Q: What does HSE06 give for Cu4AgAl (space group C2/m)?
A: The E$_{form}$ is -0.07 eV per atom.

Q: What does r2SCAN give for Pb$_2$GeF$_8$ (space group C2/m, #12)?
A: The E$_{form}$ is -2.66 eV per atom.

Task: estimate the WC result for Sr$_6$Al$_2$O (space group Fm$\bar{3}$m, #225).
Answer: E$_{form}$ -0.63 eV per atom

Q: What does PBEsol give for ordered Rb$_{0.5}$Na$_{0.5}$PbP (space group P3m1, #156)?
A: The E$_{form}$ is -0.23 eV per atom.